## α-cristobalite SiO2(101) slab bearing 4.9 single silanols (≡Si-OH) per square nanometer of surface, band of the Hf-O stretch of OH bonded to Hf (the highest in wavenumber of 3 such; one mode per cell) at the reacting site after the step O-HfCl(OH)2* + H2O → O-Hf(OH)3* + HCl (earlier: HfCl4 binds at O-H and loses Cl as HCl, then H2O replaces the grafted group's Cl with OH, releasing HCl (twice)), slab model with a cell area of 1.6 nm²
PBEsol results
remark: not checked against measurements; the product may have lower forms; less sure, as it couples to atoms that were held
integrated IR absorption intensity per cell, polarised along the surface normal: 86 km/mol

## non-crystalline In–Ga–Zn oxide with [In]:[Ga]:[Zn] = 2:3:1, O atom (bonded to 2 In, 1 Ga and 1 Zn; 3.13 Å from the defect) at interstitial H (charge +1; as a hydroxyl; nearest metals Ga at 2.4 Å, Ga at 2.5 Å, Ga at 3.2 Å, Ga at 3.2 Å and In at 3.5 Å)
LAK on r2SCAN geometries results
remark: such values missed their lab check; a learned potential made the glass; includes a lasting rearrangement of the glass
¹⁷O C_Q: -3.01 MHz

## amorphous In-Ga-Zn oxide (In:Ga:Zn = 1:3:6), O atom (neighbours Ga at 1.78 Å (which has 4 O), Zn at 1.96 Å (3 O), In at 2.12 Å (5 O); 2.52 Å from the defect) at an O vacancy with one H 2.4 Å away (charge -1; as H on metal; the missing O was bonded to 2 In, 1 Ga and 1 Zn; the metals nearest to the vacant site are In at 1.7 Å, Ga at 1.9 Å, Zn at 2.3 Å, In at 2.6 Å and Zn at 3.4 Å)
HSE06 on r2SCAN geometries results
remark: such values missed their lab check; a learned potential made the glass; it may ionize in a larger cell; metals trap two of the electrons, and in HSE06 such forms are almost never as stable as charge +1
¹⁷O C_Q: 5.17 MHz
quadrupolar asymmetry parameter η_Q: 0.71

## monoclinic BiSbTe3 (No. 10), O-on-Te substitution, ordered alloy, 2n, first shell of 1 Sb plus 2 Bi averaging 3.04 Å, optimal growth conditions for this defect, elemental-referenced chemical potentials -2.2 eV for O and 0 eV for Te
r2SCAN+rVV10 with HSE06 band edges results
remark: an unsure finite-size correction; not checked against measurements
formation energy in the +2 charge state with the Fermi level at the valence band maximum: 2.14 eV

## monoclinic Ga2O3, pair made of a Ca-on-Ga substitution and a Zr-on-Ga substitution, most favourable atomic arrangement for each defect charge
r²SCAN results
remark: not checked against measurements
lowest eigenvalue of the elastic dipole tensor in charge state 0 (positive for lattice expansion): 21.6 eV
intermediate eigenvalue of the elastic dipole tensor in charge state 0 (positive for lattice expansion): 23.7 eV
P_1 in the 0 charge state (elastic dipole principal values ordered P_1 ≥ P_2 ≥ P_3, positive for dilatation of the crystal): 26.5 eV

## freestanding HfO2 membrane with (-111) faces and 6 cation layers, derived from the monoclinic P21/c polymorph, 2 H2O per face per 44 Å² cell, 2 Gd_Hf and 1 O vacancy, surface-layer dopants
LDA on r2SCAN+rVV10 geometries results
remark: not checked against measurements; sensitive to the arrangement of H
ΔE_vac(doped) − ΔE_vac(undoped) with ΔE_vac taken as dopant-side face minus far face: -1.44 eV

## Si dangling bond back-bonded to two Si and one O near the HfO2/Si(001) interface, 0.4 Å into the Si from interface 1, the upper (001) face of Si against HfO2, total charge 0, reaction: Si-H → bare Si + H in a nearby bond
HISS results
remark: one path at one site in one model; the same calculation in HSE06 missed its lab check
activation energy of the forward reaction: 3.07 eV

## As solute at the CSL-matched Cu(111)‖Ru(0001) interface, substituting on the most compressed Cu site, solute coverage 1 atom/0.72 nm², coincidence of 13:12 surface cells, twist angle 16.1°, in-plane strain in Ru of -2.7% and -2.7%
r²SCAN results
remark: not checked against measurements; an idealized interface, with no sites tried inside the Ru
segregation energy relative to a substitutional site in bulk Cu (negative = favorable segregation): 0.02 eV

## a-InZnO (In:Zn = 5:1), O atom (bonded to 4 In; 3.79 Å from the defect) at interstitial H (charge +1; as a hydroxyl; nearest metals In at 2.6 Å, In at 2.7 Å, In at 2.8 Å, In at 2.9 Å and In at 3.0 Å)
HSE06 on r2SCAN geometries results
remark: such values missed their lab check; a learned potential made the glass
¹⁷O C_Q: -3.44 MHz

## hydroxylated monoclinic ZrO2(-111), with 4.5 bridging OH per nm², reaction O-H* + ZnEt2 → O-ZnEt* + C2H6 (first ligand exchange), 1.33 nm² cell
r2SCAN+rVV10 results
d(Zn–O) of the new bond in the product: 1.80 Å

## surface reaction (CH3)3CNH2_ads → CH3C(CH2)(CH3)NH2_ads + H_ads on Rh(111) with 3.0 × 10¹⁴ cm⁻² of preadsorbed CH2CHCH2, periodic surface cell of 1.01 square nanometres
harmonic transition-state theory on optB88-vdW//rev-vdW-DF2 results
remark: the same calculation in rev-vdW-DF2 missed its lab check on clean surfaces' barriers; any barrier to entering the layer is left out; may be too fast, as any rise to the separated fragments isn't counted
log10 of the reactive sticking probability at 300 °C, assuming no blocking by the layer: -6.5

## antipolar o-HfO2 (201) film (Pbca, freestanding, 8 cation layers thick), H2O adsorbed on both surfaces at 6 per 74 Å² each, indexed to lattice parameters 10.0, 5.2 and 5.0 Å
r2SCAN+rVV10 results
remark: not checked against measurements
average net cation charge from Bader analysis in cation layer 1 from the surface, mean of both surfaces: 2.65 e
average net cation charge from Bader analysis in cation layer 2 from the surface, mean of both surfaces: 2.67 e
average net cation charge from Bader analysis in cation layer 3 from the surface, mean of both surfaces: 2.66 e
average net cation charge from Bader analysis in cation layer 4 from the surface, mean of both surfaces: 2.66 e

## Cl transfer to the surface (SiHCl3* → SiHCl2* + Cl*) on the Si-terminated CoSi2(111) slab with a preadsorbed Co layer of 5.4 atoms nm⁻², periodic surface cell of 1.12 square nanometres
harmonic transition-state theory on RPBE//rev-vdW-DF2 results
remark: it may split as it lands; the program warned about an electronic state; DFT didn't follow the whole path; the reactant is unbound in this method, so this means little
log10 of the forward rate constant in s⁻¹ at 200 °C: 10.0
log10 of the forward rate constant in s⁻¹ at 300 °C: 10.5
log10 of the forward rate constant in s⁻¹ at 400 °C: 10.8

## gaseous CoCl2(PMe3), name: dichloro(trimethylphosphine)cobalt
G0W0@ωB97X-D3(BJ)//ωB97X-D3(BJ) results
remark: not checked against measurements
binding energy of occupied level 31 counted down from the HOMO, degenerate levels counted once: 16.3 eV
binding energy of occupied level 32 counted down from the HOMO, degenerate levels counted once: 18.9 eV
binding energy of occupied level 33 counted down from the HOMO, degenerate levels counted once: 23.4 eV
binding energy of occupied level 34 counted down from the HOMO, degenerate levels counted once: 23.5 eV
binding energy of occupied level 35 counted down from the HOMO, degenerate levels counted once: 25.4 eV

## CH2CHCH2 adsorbed on Al/Cu-terminated θ-CuAl2(101)
rev-vdW-DF2 results
remark: this method missed its lab check; the surface itself rearranges
ΔE_form (ref. CH4(g) and H2(g)): 2.65 eV

## alpha-Al2O3 (No. 167), pair made of a C-on-O substitution and a Mg-on-Al substitution, charge 0, spin 1/2, about C1 symmetry, nucleus: Mg with 5 O at 1.94 to 2.17 Å, part of the defect, 2.44 Å from the atom with the most spin
HSE06 results
remark: the isotropic part lacks core polarization
isotropic HFCC of magnesium-25: -1.93 MHz
anisotropic ²⁵Mg hyperfine coupling constant b (A∥ = a + 2b): -0.96 MHz

## Ti-O bond-breaking reaction in wet etching of Ti silicate by aqueous HF (cluster model Ti(OH)3-OSi(OH)3), 3 additional explicit water molecules, 1 M etchant, pathway in which the metal first binds the incoming group
r2SCAN-D4/SMD//B3LYP-D4 results
remark: this method missed its lab check; includes the metal's uptake of water; the metal may hold too few waters; forms with a further bridge, which can be much lower, were left out
Gibbs free energy of the reactant complex relative to the separated reactants at 25 °C: -12.8 kJ/mol
ΔG‡(TS1) vs. separated reactants (Ti–F formation, 25 °C): -2.5 kJ/mol
ΔG for forming the first intermediate, with the bond unbroken and a new non-water ligand on the metal, from the separate reactants at 25 °C: -42.4 kJ/mol
relative free energy of the bond-intact second intermediate bearing a new non-aqua ligand on the metal (25 °C, sum of isolated reactants set to zero): -8.7 kJ/mol
free energy at 25 °C of the third activated complex (cleavage of the Ti-O bond) with the separated reactants taken as zero: 1.5 kJ/mol

## dangling bond on an As atom back-bonded to two Ga atoms close to the As-terminated GaAs(001)/Al2O3 interface, 0.7 Å into the GaAs from interface 1, the upper As-terminated (001) face of GaAs against Al2O3, total charge -1, reaction: As-H + H in a bond of the channel → bare As + H2
HISS results
remark: one path at one site in one model; the bonds that change differ from those named; the H2 is bound to the site; an end point may not be fully relaxed; more than one step, with one saddle converged; not checked against measurements
activation energy of the forward reaction: 1.66 eV

## Al vacancy in the near-interface region of SiO2 on polar-face Al0.25Ga0.75N, 5.8 Å deep in Al0.25Ga0.75N, measured from interface 1 (metal-polar (0001) face of Al0.25Ga0.75N against SiO2), 4 N neighbours
HISS results
remark: one site in one model; the defect moves or rebonds away from this site; not converged with the cell's size; a broken-symmetry spin state; the same calculation in HSE06 missed its lab check
U_eff = E(q+1) + E(q−1) − 2E(q) at q = +1: 0.19 eV

## Si30C10O55H30 model of organosilicate glass (SiCOH) with a methyl-to-silicon ratio of 1:3, reaction Si-O + CH3OH → Si-OCH3 + H-O of one molecule with one Si-O bond, product state for one 1.62 Å Si–O bond chosen for a low-energy transition state, attacked Si bonded to 4 O, leaving O bonded to 2 Si with a bond angle of 122°
r2SCAN+rVV10 results
remark: the glass is a bond-switching model
distance of the departing oxygen atom from the attacked silicon atom: 3.39 Å
Si–O distance (attacked atom to the molecule's O): 1.62 Å
internuclear distance r from the transferred H to the O of the attacking molecule: 1.66 Å
distance between the leaving-group oxygen and the transferring hydrogen: 0.98 Å

## 4H-SiC (No. 186), pair made of a Be-on-Si substitution and a S-on-C substitution, most favourable atomic arrangement for each defect charge
HSE06 results
remark: not checked against measurements
formation energy change ΔE_form of the defect in charge state 0 for a -1.5% hydrostatic change in cell volume: 143 meV
formation energy change ΔE_form of the defect in charge state 0 for a +1.5% hydrostatic change in cell volume: -143 meV
change in defect formation energy at -2% biaxial strain in the (001) plane for charge state 0: 334 meV
change in defect formation energy at +2% biaxial strain in the (001) plane for charge state 0: -350 meV
formation enthalpy change of the defect in charge state 0 with uniaxial loading along [100] to -1% strain, preferred orientation: 64 meV
formation enthalpy change of the defect in charge state 0 with uniaxial loading along [100] to +1% strain, preferred orientation: -75 meV

## vitreous La2O3, reaction La-O + NH3 → La-NH2 + H-O of one molecule with one La-O bond, one typical site: 2.46 Å bond, attacked La with 7 O neighbors, leaving O with 4 La neighbors, angles to the bond 104°, 106° and 135°
r2SCAN+rVV10 results
remark: not checked against measurements; a learned potential made the glass; other bonds change too; the search is unsure in glasses with a metal; includes a lasting rearrangement of the glass
E(pre-reaction complex) − E(empty glass) − E(free molecule): -0.45 eV

## a-GaZnO (Ga:Zn = 1:5), Zn atom (with a share of the trapped electrons; neighbours O at 1.96 and 2.00 Å; H at 2.09 Å; nearest metal Zn at 2.46 Å; 1.55 Å from the defect) at an O vacancy holding one H (charge -1; as H on metal; the missing O was bonded to 4 Zn; nearest metals Zn at 1.6 Å, Zn at 1.8 Å, Zn at 2.1 Å, Zn at 2.3 Å and Zn at 3.1 Å)
r2SCAN ΔSCF results
remark: not checked against measurements; a learned potential made the glass; it may ionize in a larger cell; metals trap two of the electrons, and in HSE06 such forms are almost never as stable as charge +1; without the cell's charged background, about 0.2 eV higher per unit of positive charge
zinc 2p core-level binding energy minus its mean value in the film without defects: 0.04 eV

## clean Cu2O(111) surface, surface O atom (bonded to 3 Cu, and to B of the adsorbate; 0.1 Å below the adsorbate-free surface's top heavy atom) beside reacted B2H6 (rearranged), adsorption density 0.81 nm⁻²
PBEsol ΔSCF on r2SCAN+rVV10 geometries results
remark: its lab check passed, but had no case like this; another termination may be more stable; the surface is metastable, as it has a lower form; includes a rearrangement of the slab; other products may be lower
E_B(O 1s) (adsorbate-free surface E_vac = 0, calibrated to one experimental line): 537.11 eV
XPS chemical shift of O 1s from the substrate component: 1.10 eV

## W diffusion along the Σ9 (221)[1-10] symmetric tilt grain boundary in fcc Ir
PBEsol results
remark: the same calculation in r2SCAN missed its lab check
relative energy of substitutional W, referenced to the most stable W state there: 0.00 eV
energy of the W_Ir–V_Ir pair relative to the most stable W state there: 1.55 eV
energy difference between the W interstitial or interstitialcy and the most stable state of W there: 3.01 eV

## RP-type layered perovskite Ba5Ti4O13, unstressed
r2SCAN+rVV10 results
remark: not checked against measurements
total energy minus that of 4 perovskite BaTiO3 + 1 rock-salt BaO: -379.9 meV per formula unit

## perovskite CaTiO3 with 1 Pb for Ca in 8 formula units, stress-free, space group Pm, pseudocubic axes a ≤ b ≤ c, single domain at 0 K and fixed strain
LDA results
remark: the same calculation in r2SCAN+rVV10 missed its lab check; the perovskite cell's tilts and polarity may come from its cation order; the cell is polar, so this may be a frozen ferroelectric's response; r2SCAN+rVV10 overestimates undoped CaTiO3's permittivity
relative permittivity ε_r in the a direction from the D–E chord between ±1 MV/cm: 156
induced polarization along the a axis at E = 1 MV/cm: 13.72 μC/cm²
energy stored per unit volume at 1 MV/cm in the a direction: 5.99 J/cm³

## Ba- and W-codoped o-Hf0.5Zr0.5O2 (Pca2₁), Ba at 6.25% and W at 6.25% of the cation sublattice, zero pressure, one Hf14Zr14Ba2W2O64 SQS
r2SCAN+rVV10 results
effective number of nearest neighbors of W: 5.7
average first-shell bond length of W: 1.932 Å
effective number of nearest neighbors of O: 3.1
average first-shell bond length of O: 2.114 Å

## H_i in the interfacial region of Al2O3 on Si(001), 3.7 Å into Si from interface 1, upper Si(001)/Al2O3 interface, 2 Si bonds at q = +1, 1 Si bonds at q = -1
HSE06 results
remark: one site in one model
total spin magnetization in charge state 0: 1 Bohr magnetons
d(H–Si), shortest bond of the H atom, q = 0: 1.608 Å
intrinsic atomic orbital (IAO) partial charge of H in charge state 0: -0.10 e
peak single-atom spin from Hirshfeld population analysis, on Si, in the 0 charge state: 0.25 Bohr magnetons

## orthorhombic ScPtGa (No. 62)
r2SCAN + SOC results
remark: not checked against measurements
G/A (ballistic) across (001): 0.334 ×10¹⁵ S/m²
G/A (ballistic) across (100): 0.609 ×10¹⁵ S/m²
G/A (ballistic) across (010): 0.498 ×10¹⁵ S/m²
G/A (ballistic) across (110): 0.570 ×10¹⁵ S/m²
G/A (ballistic) across (101): 0.555 ×10¹⁵ S/m²
G/A (ballistic) across (011): 0.463 ×10¹⁵ S/m²

## intermediate of the gas-phase abstraction MoI4 + CH3 → MoI3 + CH3I, quartet, with both the old and the new bonds, off the path
PW6B95-D3(BJ)//ωB97X-D3(BJ) results
remark: not checked against measurements
ΔH(298 K) relative to separated reactants: -49.1 kJ/mol

## elementary step WCl6(ads) + Si(ads) → WCl5(ads) + SiCl(ads) on Si-terminated tetragonal WSi2(112) at a precoverage of 14.5 Si nm⁻², periodic surface cell of 1.24 square nanometres
harmonic transition-state theory on rev-vdW-DF2 results
remark: this method missed its lab check on clean surfaces' barriers; the surface itself rearranges; the layer rearranges into a lower form than its reference; the search may have missed a lower arrangement of the layer
lg(k_rev/s⁻¹) at 300 °C, site-normalised, unit coverages: -8.4